Computed values

crystal  space group  theory  remark  result
LuNiAs  P6<sub>3</sub>/mmc, hexagonal  DFT-r2SCAN  -  average volume per atom 17.2 Å³ per atom
RbBi<sub>2</sub>F<sub>7</sub>  C2, monoclinic  DFT-HSE06  -  calculated minimum direct band gap 6.60 eV; ρ 5.61 g/cm3
Ni<sub>3</sub>Te  I4/mmm, tetragonal  r²SCAN+rVV10  the magnetic order is undecided  net magnetic moment μ 0.00 Bohr magnetons per atom
AlSbO<sub>4</sub> (aluminum antimonate)  I4<sub>1</sub>md, tetragonal  DFT-r2SCAN  -  G-modulus 131 GPa; elastic modulus 328 GPa
FeTiN2  I41/amd  DFT-r2SCAN  -  ρ 5.78 g/cm3; formation energy ΔE<sub>cp</sub> relative to the most competing phases 63 meV/atom; crystal binding energy relative to isolated atoms 5.72 eV per atom; DOS(E<sub>F</sub>) 0.31 per eV per atom
elpasolite Rb<sub>2</sub>NaYF<sub>6</sub>  -  DD-r²SCANH with spin-orbit coupling  -  lowest direct band-to-band transition energy minus band gap in DD-r2SCANH 0.00 eV
Li<sub>3</sub>Ni<sub>2</sub>RhO<sub>6</sub>  C2/m, monoclinic  DFT-r2SCAN  the magnetic order is undecided  maximum local magnetic moment 1.07 μ_B; μ<sub>0M</sub> 0.22 T; magnitude of the spin polarization at the Fermi level 100 %; FM stabilisation energy against the most favourable competing order 2 meV per magnetic atom
KAlF<sub>4</sub> (potassium tetrafluoroaluminate)  I4<sub>1</sub>/a, tetragonal  DFT-PBE  -  net magnetic moment μ 0.00 Bohr magnetons per atom